Computed values

| Compound | Symmetry | System | Functional | Remark | Result |
|---|---|---|---|---|---|
| a-In–Ga–Zn–O with cation ratio In:Ga:Zn = 2:1:1 | - | In atom (bonded to 6 O; 3.85 Å from the defect) (the higher in coupling of 2 such) at an O vacancy holding two H (charge 0; as two H on metals; the missing O was bonded to 3 In; nearest metals In at 1.9 Å, In at 2.1 Å, In at 2.3 Å, In at 3.1 Å and Ga at 3.4 Å) | HSE06 on r2SCAN geometries | such values missed their lab check, which had only other elements; a learned potential made the glass | ¹¹⁵In quadrupolar coupling constant C_Q 269 MHz |
| Si(100)(2×1) with H–Si–Si–H dimers after replacement of H by Cl to a coverage of 1.7 × 10¹⁴ atoms/cm² | - | recoil ejection of SiCl from the surface, SiCl group with 3 Si–Si bonds to the solid and its Si at 1.95 Å below the outermost atom, launched as a whole along the outward normal, 1.18 nm² surface cell, T = 0 K | DFT (r2SCAN) | Bader's method divides the host's own bonds unreliably | q(Si) of the kicked atom (Bader partitioning, before recoil) 0.62 e; average QTAIM charge of the Si atoms directly bonded to it before the impulse 0.25 e |
| clean Re(0001) | - | ordered monolayer of the phosphonic acid C6H7O3P (R-PO(OH)2 → RPO3H* + ½ H2, R = phenyl), 5.08 × 10¹⁴ molecules/cm², 2 per cell | rev-vdW-DF2 | not checked against measurements | reaction energy per molecule relative to the uncoated surface and gas-phase molecules (negative = favorable) -2.74 eV; energy change per unit area on reaction of the gas with the uncoated surface (negative if energy is released) -13.9 eV/nm²; work function of the bare surface 5.28 eV |
| clean Rh(111) | - | ordered monolayer of the thiol C11H22S (R-SH → RS* + ½ H2, R = undec-10-enyl), 4.6 × 10¹⁴ molecules/cm², 2 per cell | rev-vdW-DF2 | - | number of gauche defects in the tails 0 per cell; average number of bonds between adsorbate and surface, Nb 2.5 per molecule; avg. bond length, adsorbate S to substrate Rh 2.40 angstrom |
| InGaZnO4 | P2/m, #10 | O-Al pair (O_i–Al_Ga), ordered cations, spin moment of 1 μB in the +1 charge state and 0 μB in the 0 charge state | HSE06 + one-dimensional multiphonon theory | other routes probably dominate; such values missed their lab check badly, and real capture can be far faster | direct multiphonon-emission cross section for conduction-band electron capture at 300 K, q = +1 2.4e-22 cm²; direct multiphonon-emission cross section for conduction-band electron capture at 150 K, q = +1 1.7e-22 cm²; direct multiphonon-emission cross section for conduction-band electron capture at 450 K, q = +1 3.1e-22 cm²; nonradiative electron capture coefficient at 300 K, direct multiphonon emission, for a center initially in charge state +1 5.6e-15 cm³/s; activation energy of the electron capture cross-section near 300 K, charge state +1 0.02 eV |
| AlN(10-10) (clean surface) | - | C atom (in CH3; bonded to 3 H, and to Al of the surface) of reacted AlMe2(OiPr) (split into C4H10AlO (on Al and N) and CH3 (on Al)), at a coverage of 0.59/nm² | r2SCAN ΔSCF on r2SCAN+rVV10 geometries | its lab check passed, but had no case like this; other products may be lower | C 1s binding energy (referenced to the vacuum level of the adsorbate-free surface, calibrated to one measured line) 287.69 eV |
| SF6 adsorbate on a clean wurtzite ZnO(10-10) slab | - | molecular adsorption, coverage 0.75 nm⁻² | r2SCAN+rVV10 | - | Q_Bader(adsorbate), net -0.03 e; vacuum energy level shift on adsorption -0.24 eV |
| PtAl2 | Fm-3m, #225 | V_Pt–C complex, nearest neighbors of C: 8 Al | DFT (r2SCAN) | not checked against measurements; the lowest interstitial has a host atom off its site, which may take a high barrier to reach; in the undisturbed crystal it would dissolve less, bind to vacancies more strongly and perhaps move faster | interstitial C–vacancy binding energy without zero-point correction (positive = attractive) 2.25 eV; vacancy trapping energy of interstitial carbon with zero-point correction (positive when trapping is favorable) 2.30 eV |
| protonolysis reaction Al(CH3)ClF(g) + HF(g) → AlClF2(g) + CH4(g) | - | - | r2SCAN-D4//ωB97X-D3(BJ) | - | H(products) − H(reactants) at 298 K -168.1 kJ/mol |
| molybdenite (MoS2) | P63/mmc, #194 | P-O pair (P_S–O_S), 2H polytype, at the measured lattice, charge -1, C3v symmetry, local vibrational mode: the 2nd highest of 3, 2-fold degenerate | DFT (r2SCAN) | may lie within the host's longitudinal optical band | proportion of the vibrational mode's kinetic energy localised on the oxygen of the defect 0.87; largest single-atom fractional contribution to the mode kinetic energy among the 3 Mo neighbors 2.06 Å away from the O of the defect 0.04; fraction of the mode's kinetic energy on a Mo atom 2.06 Å from the defect's O atom (2nd largest fraction among 3 such atoms) 0.03; mode KE fraction on one Mo at 2.06 Å from defect O (3rd highest of 3 values) 0.03 |
| decomposition of SiHCl3* to SiHCl2* + Cl* over silicon-terminated tetragonal WSi2(112) with preadsorbed bromine (6.4 atoms/nm²) | - | in-plane cell area 1.24 nm² | RPBE//rev-vdW-DF2 | the layer has a lower arrangement that the search missed; the barrier may be too high, as the path starts above the reactants' lowest state; the surface itself rearranges; the layer rearranges into a higher form than its reference, and a lower one may exist | energy of the activated complex relative to the reactant in the gas phase 3.52 eV; ΔΔE_TS (covered − clean, each vs. gas phase) 2.62 eV |
| α-quartz SiO2 | P3221 | Ga on Si's site next to P on Si's site, charge +1, spin 1/2, about C1 symmetry, nucleus: Ga with 4 O at 1.75 to 1.92 Å, part of the defect, 1.92 Å from the atom with the most spin | DD-PBE0 on HSE06 geometries | HSE06, which gave the structure, may spread the hole too far; the sign means little, as η is near 1 | ⁶⁹Ga quadrupole coupling constant -48.9 MHz |